Simulation summary

1. YInV<sub>2</sub>O<sub>8</sub> (No. 119), (100)-oriented surface, 3.5 Å thick film: HSE calculated VBM–CBM gap 3.80 eV
2. FeCo<sub>7</sub> (No. 187), (11-20)-oriented surface, 6.1 Å thick film: HISS (remark: doubtful: it includes the strain energy of another functional's geometry) E<sub>surf</sub> 1.06 J/m2
3. W<sub>2</sub>MoVTe<sub>8</sub> (No. 25): DFT-LDA electronic density of states near the Fermi level (within about 0.4 eV) 0.417 states/eV per atom, near-E<sub>F</sub> spin polarization -7.01 %, maximum site-projected spin moment 0.465 μB
4. Ca<sub>4</sub>In<sub>2</sub>O (No. 141): GGA-PBEsol lowest zone-center optical phonon frequency (negative if imaginary) 62.34 1/cm
5. HfZr2PtTe8 (P3m1), neutral Zr vacancy (site 2 of 2), 36-atom cell, from the pure elements: SOGGA (remark: doubtful: it includes the strain energy of another functional's geometry) E<sub>form</sub> 4.80 eV
6. HgZnSeTe (No. 160), neutral Hg vacancy (V<sub>Hg</sub>) (next to 3 Se and 1 Te), pure-element reservoirs, 32-atom supercell: r2SCAN-L (remark: doubtful: it includes the strain energy of another functional's geometry) E<sub>form</sub> 1.58 eV
7. HfZrSeTe<sub>3</sub> (No. 8), ultrathin sheet, 1 ML: r2SCAN+D3(BJ) workfunction 4.87 eV
8. K2NaRhF6 (Fm-3m), Ru substituting for Rh, 1 in 4: vdW-DF2 total magnetic moment per cell 1 μB, maximum site-projected spin moment 0.800 μB
9. MgHgZn<sub>4</sub>S<sub>6</sub> (No. 156), neutral S vacancy (V<sub>S</sub>) (site 2 of 6), pure-element reservoirs, 36-atom supercell: HSE E<sub>form</sub> 3.94 eV
10. RbNaCd<sub>2</sub>Bi<sub>2</sub> (No. 99): HSE calculated VBM–CBM gap 0.00 eV
11. corundum-type indium sulfide, Fe dopant on an In site (Fe<sub>In</sub>), 1 of 16 replaced: DFT-LDA total magnetic moment per cell 5 μB, maximum site-projected spin moment 3.738 μB
12. AmP (Fm-3m), (110) surface, 6.0 Å film: PBEsol+D4 electronic density of states near the Fermi level (within about 0.2 eV) 1.387 states/eV per atom, near-E<sub>F</sub> spin polarization 81.93 %, maximum site-projected spin moment 5.979 μB
13. Ti<sub>2</sub>MnPt<sub>2</sub>CuAl<sub>2</sub> (No. 115), Ge dopant on an Al site (Ge<sub>Al</sub>), 1 of 8 replaced: r2SCAN+SOC electronic density of states near the Fermi level (within about 0.4 eV) 0.436 states/eV per atom
14. Nb<sub>14</sub>RuPt (No. 65), neutral Nb vacancy (V<sub>Nb</sub>) (site 2 of 6), simulation box of 32 atoms: HSE electronic density of states near the Fermi level (within about 0.4 eV) 0.727 states/eV per atom
15. PtTa<sub>2</sub>Te<sub>6</sub> (No. 12): r2SCAN+rVV10 E<sub>f</sub> -0.38 eV/atom
16. Mo<sub>4</sub>CoNi<sub>3</sub>Ge<sub>4</sub> (No. 6): GGA-PBEsol E<sub>f</sub> -0.24 eV/atom
17. NbPd8 (I4/mmm), (100) surface, 4.1 Å film: GGA-PBEsol workfunction 4.81 eV
18. In2Ga2SSe3 (P3m1): SevenNet-0+D3(BJ) (machine-learned potential) polycrystalline shear modulus in the Voigt-Reuss-Hill approximation 14.41 GPa, VRH-averaged elastic modulus E 37.78 GPa, c<sub>11</sub> 73.07 GPa, c<sub>12</sub> 29.80 GPa, c<sub>13</sub> 13.40 GPa, c<sub>33</sub> 50.64 GPa
19. K<sub>2</sub>CuNbSe<sub>4</sub> (No. 70), (100)-oriented surface, 4.3 Å thick film: HISS (remark: doubtful: it includes the strain energy of another functional's geometry) E<sub>surf</sub> 0.91 J/m2
20. Ti<sub>5</sub>C<sub>3</sub>P<sub>2</sub> (No. 166), neutral C vacancy (V<sub>C</sub>) (site 1 of 2), simulation box of 40 atoms: HSE electronic density of states near the Fermi level (within about 0.4 eV) 0.320 states/eV per atom
21. YHfCoAs2 (P63mc): PET-OMat-S+D3(BJ) (machine-learned potential) K<sub>0</sub> 123 GPa
22. CuWS<sub>4</sub> (No. 15): r2SCAN+rVV10 E<sub>f</sub> -0.35 eV/atom
23. VMo (No. 59), (010)-oriented surface, 13.0 Å thick film: DFT-LDA (remark: doubtful: it includes the strain energy of another functional's geometry) E<sub>surf</sub> 3.20 J/m2
24. MgRuNi<sub>2</sub>C (No. 123): r²SCAN lattice constant a 3.807 angstrom, lattice parameter c 3.975 angstrom